Q: What does HSE give for Ga2In2NSb3 (#156)?
A: The K0 is 57 GPa.

Task: estimate the GGA-PBEsol result for K4Na2AsBi (P-6m2).
Answer: K0 15 GPa